At the hybrid DFT (HSE06) level, V4MoGe3 (I4/mcm, #140) shows an E_form of -0.4 eV/atom.
According to vdW-DF-cx, LaTa2Ge2 (I4/mmm, #139) ((100)-plane biaxial strain: +1.5%) has an electronic density of states near the Fermi level (within about 0.2 eV) of 0.347 states/eV per atom.
At the BLYP level, Mg2C3 (C2/m, #12) shows an average volume per atom of 11 A^3/atom.
According to DFT (r2SCAN), hcp Al (P63/mmc) (+1.8% shear strain between [0001] and [11-20]) has a calculated band gap of 0.0 eV. As measured, unstrained Al (Fm-3m) has a band gap of 0 eV (a metal, no gap).
According to hybrid DFT (HSE06), Ba2HgAs2 (Cmc21, #36) ((001)-plane biaxial strain: -0.8%) has a calculated band gap of 0.6 eV.
According to r²SCAN+rVV10, In2HfCl6 (P-3m1, #164) has an average volume per atom of 27 A^3/atom.
At the rSCAN level, FeNb2Ga2 (P4/mbm) shows a net magnetic moment μ of 0.5 Bohr magnetons per atom.
At the hybrid DFT (HSE06) level, MgNa2SnSe4 (I-4, #82) shows an electron effective mass m* of 0.29 m_e.